| Crystal | Space group | System | Method | Interatomic distance of the most elongated Cu-Sn neighbor pair at 0% applied shear strain [Å] | Interatomic distance of the most elongated Cu-Sn neighbor pair at 1.4% applied shear strain [Å] | Interatomic distance of the most elongated Cu-Sn neighbor pair at 3.5% applied shear strain [Å] | Interatomic distance of the most elongated Cu-Sn neighbor pair at 7% applied shear strain [Å] | Interatomic distance of the most elongated Cu-Sn neighbor pair at 10.5% applied shear strain [Å] | Interatomic distance of the most elongated Cu-Sn neighbor pair at 14% applied shear strain [Å] |
|---|---|---|---|---|---|---|---|---|---|
| Cu6Sn5 | C2/c | η′-phase structure, axes b < c < a, β = 98°, in shear on (110) along [-110], other stresses relaxed | DFT-r2SCAN | 2.692 | 2.710 | 2.738 | 2.792 | 2.854 | 2.929 |